First-principles data

Within r²SCAN+rVV10 with HSE06 band edges, CuInS<sub>2</sub>(101) covered by Ag<sub>2</sub>ZnSiS<sub>4</sub>(010) is found to have a valence offset (film less substrate) of -1.03 eV and a conduction offset (film less substrate) of 0.77 eV.